First-principles data

1. a-SiO2 with a surface OH coverage of 4.1 per nm², reaction O-[C3H9Si]* + RuCp2 → O-Ru(C5H5)* + [C3H9Si]C5H5 (RuCp2 = bis(cyclopentadienyl)ruthenium) at a full inhibitor layer of (dimethylamino)trimethylsilane (bound by SiMe3(NMe2) + H* → SiC3H9* + C2H7N; 2.8 per nm²), in-plane cell area 1.45 nm²: r2SCAN+rVV10 (remark: one patch of a glass that a learned potential made; the slab has a lower form) partial charge of the reacting O atom at the transition state from Bader analysis -1.60 e, partial charge of the reacting Si atom at the transition state from Bader analysis 2.84 e, partial charge of the reacting Ru atom at the transition state from Bader analysis 0.78 e, partial charge of the reacting C atom at the transition state from Bader analysis -0.25 e